Calculated properties

monoclinic calcium silver vanadium oxide (CaAgVO$_{4}$) (P2$_{1}$/m, No. 11) | DFT-r2SCAN | enthalpy of formation: -2.32 eV per atom
orthorhombic francium palladium telluride (Fr$_{2}$Pd$_{3}$Te$_{4}$) (Fmmm, No. 69) | r2SCAN+rVV10 shifted to the HSE06 gap | n$_{∞}$: 2.97 | electronic contribution to the dielectric constant: 8.85 | real part of the complex refractive index at 589 nm: 4.33 | Δn (long-wavelength limit): 0.114 | Δn(589 nm): 0.407 | E$_{onset}$ (direct absorption, α = 1/μm): 1.56 eV
La3Ni4Si4 (Immm) | DFT-r2SCAN | shear modulus: 41.6 GPa | elastic modulus: 111 GPa | Poisson's ratio ν: 0.33 | calculated density: 6.24 g/cm3 | bulk modulus B: 109 GPa | universal anisotropy index (5G_V/G$_{R}$ + K$_{V}$/K$_{R}$ − 6): 0.19
tetragonal copper chromium sulfide (Cu$_{2}$CrS$_{4}$) (I$\bar{4}$2m, No. 121) | GW (G₀W₀@r2SCAN) | VBM quasiparticle weight Z: 0.69 | quasiparticle residue at the bottom of the conduction band: 0.65 | theoretical electronic band gap E$_{g}$ with SOC included: 0.95 eV
triclinic C$_{8}$H$_{16}$Cl$_{2}$O$_{4}$Pu (P$\bar{1}$, No. 2) | r2SCAN+rVV10 | energy above hull (E$_{hull}$): 180 meV/atom | cohesion energy: 4.36 eV per atom | calculated density: 2.56 g/cm3 | formation energy E$_{f}$ calculated with spin–orbit coupling (SOC): -0.605 eV per atom
La6Ag2Zn (P-3m1) | DFT-r2SCAN | density of electronic states at ε$_{F}$: 0.95 per eV per atom
Sr3Mn2O8 (R-3m) | DFT-HSE06 | theoretical direct band gap: 3.63 eV
CaCl2-type PtO$_{2}$ | DFT-r2SCAN | elastic stiffness constant C$_{11}$: 308 GPa | elastic stiffness constant C$_{12}$: 217 GPa | elastic stiffness constant C$_{13}$: 162 GPa | elastic stiffness constant C$_{22}$: 284 GPa | elastic stiffness constant C$_{23}$: 159 GPa | elastic stiffness constant C$_{33}$: 489 GPa
Sc4CON2 (I4/mmm) | DFT-r2SCAN | nitrogen 2p occupation number per atom: 4.3 | E$_{F}$-referenced center of mass of the occupied N 2p partial DOS: -2.85 eV
Hf2Pt2SnGe (Pm) | DFT-r2SCAN | m*$_{DOS}$ (electrons): 2.0 m₀ | effective conduction band density of states (300 K): 6.9e+19 cm^-3 | spacing of the two lowest CBs: 0.00 eV | hole effective mass m$_{p}$*: 0.62 m₀ | hole density-of-states effective mass: 2.2 m₀ | N$_{v}$ at 300 K: 8.2e+19 cm^-3
orthorhombic barium copper sulfide (BaCu$_{2}$S$_{2}$) (Pnma, No. 62) | DFT-r2SCAN | effective mass of electrons: 0.74 m₀
monoclinic BiGeTe$_{3}$ (P2$_{1}$/m, No. 11) | r2SCAN+rVV10 | mean Bader charge on bismuth atoms: 0.73 e | mean Bader charge on germanium atoms: 0.41 e | mean Bader charge on tellurium atoms: -0.38 e